DFT results

We ran HSE06 hybrid DFT on Ti4CrMoCo2 (space group P4/mmm) (remark: doubtful: it includes the strain energy of another functional's geometry) and found that its ΔH_f is -0.25 eV per atom. We ran r²SCANh+SOC on antiperovskite SnBa₃O and found that its calculated smallest valence-to-conduction band gap at the same k-point is 0.552 eV.